First-principles data

otherwise H-terminated Si(001)-(2×1), reaction SiCl4(g) → SiCl3* + Cl* (dissociative adsorption) at neighbouring atoms of two dimers in one row (bare Si and bare Si), in-plane supercell area 2.36 nm² | rev-vdW-DF2//r2SCAN+rVV10 (remark: not checked against measurements) | adsorption energy before reaction (negative if bound): -0.39 eV | reaction energy (from the separated reactants to the product): -2.68 eV